Compound; System; Method; Remark; Result
Ru(0001) surface covered by a quarter monolayer of oxygen on hcp sites in a (2×2) pattern; reaction SiMe3(NMe2) → SiMe3* + NMe2* (SiMe3(NMe2) = (dimethylamino)trimethylsilane), at a gas pressure of 10 Pa, in a 1.01 nm² simulation cell; transition-state theory on rev-vdW-DF2//r²SCAN+rVV10; "this method missed its lab check on sticking probabilities; a higher saddle may lie on the way; with estimated vibrations"; lg(k/s⁻¹) for the reaction starting from the adsorbed state, 250 °C 5.4
a-SiO₂ (4.1 OH/nm²); "reaction O-[C8H11O2Si]* + HfCp(NMe2)3 → O-Hf(C5H5)(NMe2)2* + [C8H11O2Si]NMe2 (HfCp(NMe2)3 = (cyclopentadienyl)tris(dimethylamido)hafnium) at a full inhibitor layer of trimethoxy(phenyl)silane (bound by SiPh(OMe)3 + H* → SiC8H11O2* + CH4O; 2.1 per nm²), at a gas pressure of 10 Pa, in a 1.45 nm² simulation cell"; transition-state theory on ωB97M-V//r²SCAN+rVV10; "not checked against measurements; one patch of a glass that a learned potential made; the slab has a lower form; with estimated vibrations"; lg(k/s⁻¹) for the reaction starting from the adsorbed state, 250 °C -13.9
a-Al₂O₃ (7.2 OH/nm²); "reaction O-H* + MoCl5 → O-MoCl4* + HCl at a full inhibitor layer of 1-octanethiol (bound by OctSH + OH* → C8H17S* + H2O; 4.5 per nm²), at a gas pressure of 10 Pa, in a 1.11 nm² simulation cell"; transition-state theory on rev-vdW-DF2//r²SCAN+rVV10; "not checked against measurements; a higher saddle may lie on the way; from a constrained structure, not a true saddle; one patch of a glass that a learned potential made; the slab has a lower form; with estimated vibrations"; lg(k/s⁻¹) for the reaction starting from the adsorbed state, 400 °C -9.1
amorphous Si3N4 with 4.3 NH2 and 4.3 NH per nm², carrying the product of Mo(CO)6 → Mo(CO)5* + CO; reaction Mo(CO)5* + H2 → Mo(CO)4(H2)* + CO, 1.16 nm² cell, gas at 10 Pa; transition-state theory on rev-vdW-DF2//r²SCAN+rVV10; "not checked against measurements; its edge-sharing tetrahedra may be unusually reactive; one patch of a glass that a learned potential made; the ligand could probably leave far faster unaided; the slab has a lower form"; lg(k/s⁻¹) for the reaction starting from the adsorbed state, 250 °C -0.3
amorphous HfO2 with 6.7 OH per nm²; "reaction Hf(NMe2)4 → HfC8H24N4(H)* (in which the surface's O-H bond parts, with what it took from the surface in brackets; Hf(NMe2)4 = tetrakis(dimethylamido)hafnium) at a full inhibitor layer of (dimethylamino)trimethylsilane (bound by SiMe3(NMe2) + H* → SiC3H9* + C2H7N; 2.5 per nm²), less one molecule per cell,, 1.19 nm² cell, gas at 10 Pa"; transition-state theory on HSE06-D3(BJ)//r²SCAN+rVV10; "not checked against measurements; from a constrained structure, not a true saddle; one patch of a glass that a learned potential made; with estimated vibrations"; lg(k/s⁻¹) for the reaction starting from the adsorbed state, 250 °C 7.1